First-principles data

When mode I cleavage on (001) in Ga2O3 [C2/m, monoclinic] (β-gallia-type structure, axes b < c < a, β = 104°, cut between atomic planes 0.71 Å apart, with O outermost on both sides) is calculated with r2SCAN (remark: on a k-mesh that may miss the band edges), the theoretical Eg (rigid opening δ = 1.05 Å) is 0.90 eV, the theoretical Eg (rigid opening δ = 1.4 Å) is 0.52 eV, the theoretical Eg (rigid opening δ = 1.9 Å) is 0.28 eV, the theoretical Eg (rigid opening δ = 2.6 Å) is 0.21 eV and the theoretical Eg (rigid opening δ = 3.6 Å) is 0.24 eV.
We ran binary-encounter-Bethe (BEB) theory on Hartree-Fock orbitals with an ωB97M-V threshold on gaseous RuO2H (name: hydridodioxoruthenium) (remark: not checked against measurements; Hartree-Fock's electronic state may differ from DFT's) and found that its total EI cross section (12 eV) is 0.0651 Å², its total EI cross section (15 eV) is 0.509 Å², its total EI cross section (20 eV) is 1.81 Å², its total EI cross section (30 eV) is 4.03 Å², its total EI cross section (50 eV) is 6.10 Å² and its total EI cross section (70 eV) is 6.80 Å².
We ran transition-state theory on rev-vdW-DF2//r²SCAN+rVV10 on the reaction Hf(NMe2)4 → C8H23HfN4* + H* (by C-H scission; Hf(NMe2)4 = tetrakis(dimethylamido)hafnium) on bare tungsten(110) (1.13 nm² cell, gas at 10 Pa) (remark: this method missed its lab check on sticking probabilities) and found that its log10 of the net rate per site in s⁻¹ at 150 °C, for this reaction in the absence of competing ones is 4.1, its log10 of the net rate per site in s⁻¹ at 250 °C, for this reaction in the absence of competing ones is 4.1, its log10 of the net rate per site in s⁻¹ at 350 °C, for this reaction in the absence of competing ones is 4.0 and its log10 of the net rate per site in s⁻¹ at 450 °C, for this reaction in the absence of competing ones is 4.0.
We ran HSE06-D3//r²SCAN+rVV10 on hexafluorobutadiene adsorbed on bare AlN(10-10) (coverage 1.08 per nm², intact) (remark: not checked against measurements; at best metastable, as a reacted form is lower in r2SCAN+rVV10) and found that its energy of adsorption, negative when adsorption is favorable is -2.96 eV.